Task: estimate the r²SCAN result for the (10-11) CaIr3Si7 surface in R-3c (Si-terminated, with IrSi beneath).
Answer: work function φ 4.3 eV

Q: What does r²SCAN give for the (100) LiCo2Ge surface in Fm-3m (terminated by 2 Co, with LiGe beneath)?
A: The work function φ is 4.5 eV.

Task: estimate the r²SCAN result for the (101) surface of CuMg4O5 in I4/mmm (ending in half a plane of Cu over O).
Answer: work function φ 5.0 eV

Q: What does r²SCAN give for the (011) Y4RhPt3 surface in Pmm2 (Pt-terminated, with Y, Y, Pt and Rh beneath)?
A: The work function φ is 3.3 eV.

Q: What does r²SCAN give for the (010) Mn3Co3Ga2 surface in Pmmm (Co2Ga2-terminated, with Mn3Co beneath)?
A: The work function φ is 4.2 eV.

Task: estimate the r2SCAN+rVV10 result for the (110) Eu3Al2As4 surface in C2/c (AlAs-terminated, with Eu beneath).
Answer: work function φ 3.0 eV

Q: What does r²SCAN give for the (011) surface of Y8Si11 in Imm2 (ending in Y over Si)?
A: The work function φ is 3.6 eV.

Task: estimate the r²SCAN result for the (001) Ta3SiN surface in Cmcm (TaSi-terminated, with Ta beneath).
Answer: work function φ 3.8 eV

Task: estimate the r²SCAN result for the (001) surface of LaMgPtGe2 in I-4m2 (ending in half a plane of Ge over MgPt).
Answer: work function φ 4.2 eV

Task: estimate the r²SCAN result for the (001) Hf2Ti2N3 surface in C2/m (Ti-terminated, with N beneath).
Answer: work function φ 3.5 eV

Task: estimate the r²SCAN result for the (001) Y2Co2In surface in Cmmm (Co2In-terminated, with 2 Y beneath).
Answer: work function φ 4.1 eV

Q: What does r²SCAN give for the (31-1) Sr2Ag2Sn surface in C2/c (Ag-terminated, with Ag and Sr beneath)?
A: The work function φ is 3.1 eV.

Task: estimate the r²SCAN result for the (011) ScNiRu surface in Imma (terminated by a half layer of Ru, with Sc beneath).
Answer: work function φ 3.3 eV

Task: estimate the r²SCAN result for the (10-11) surface of Sc4C in P-3m1 (ending in Sc over Sc and C).
Answer: work function φ 2.9 eV

Task: estimate the r²SCAN result for the (001) Fe3Co4Ge surface in P4/mmm (FeGe-terminated, with 2 Co beneath).
Answer: work function φ 4.1 eV

Task: estimate the r²SCAN result for the (10-11) Y10NiAl3 surface in P6_3/mmc (terminated by 2 Y, with 2 Y and 3 Y beneath).
Answer: work function φ 2.9 eV

Task: estimate the r²SCAN result for the (001) Fe2AlB2 MAB phase surface (AlB2-terminated, with 2 Fe beneath).
Answer: work function φ 4.8 eV

Task: estimate the r²SCAN result for the (101) surface of TaCoB2 in Pnma (ending in 2 Co over 2 B).
Answer: work function φ 4.4 eV

Q: What does r²SCAN give for the (20-1) surface of Sr2Al in C2/m (ending in Sr over Sr)?
A: The work function φ is 2.4 eV.

Q: What does r²SCAN give for the (101) surface of MgZr3N4 in I4/mmm (ending in half a plane of MgN over ZrN)?
A: The work function φ is 2.4 eV.

Task: estimate the r²SCAN result for the (101) ErZrSb surface in I4/mmm (terminated by a half layer of Er, with Zr beneath).
Answer: work function φ 3.3 eV

Q: What does r²SCAN give for the (110) surface of LaIr4B4 in P42/n (ending in half a plane of La over B)?
A: The work function φ is 2.7 eV.

Q: What does r²SCAN give for the (110) Ba2FeNi2N2 surface in Cmce (BaNi-terminated, with N beneath)?
A: The work function φ is 2.6 eV.

Task: estimate the r²SCAN result for the (100) La2MgCu2 surface in P4/mbm (terminated by a half layer of Mg, with Cu beneath).
Answer: work function φ 3.3 eV

Q: What does r²SCAN give for the (001) surface of Ca3Ag2Zn in P4/mmm (ending in Ca over Ag, Ca and Zn)?
A: The work function φ is 3.1 eV.

Q: What does r²SCAN give for the (011) Sr3Al2Ge2 surface in Immm (Sr-terminated, with Ge beneath)?
A: The work function φ is 2.4 eV.

Q: What does r²SCAN give for the (100) Sc2ZrZnN surface in P4/mmm (ScZn-terminated, with ScZrN beneath)?
A: The work function φ is 2.9 eV.

Task: estimate the r2SCAN+rVV10 result for the (21-30) Ba3N surface in P6_3/mcm (Ba-terminated, with Ba, Ba and 2 N beneath).
Answer: work function φ 2.6 eV

Q: What does r²SCAN give for the (110) ZrTaSb surface in I4/mmm (Ta-terminated, with ZrSb beneath)?
A: The work function φ is 4.0 eV.

Task: estimate the r²SCAN result for the (10-11) Mg5Rh2 surface in P6_3/mmc (terminated by a half layer of Mg, with Mg and 2 Rh beneath).
Answer: work function φ 3.5 eV

Task: estimate the r²SCAN result for the (001) CaCo2As2 surface in I4/mmm (Ca-terminated, with As beneath).
Answer: work function φ 2.3 eV

Q: What does r²SCAN give for the (0001) surface of BaAu2 in P6/mmm (ending in half a plane of Au over Ba)?
A: The work function φ is 4.1 eV.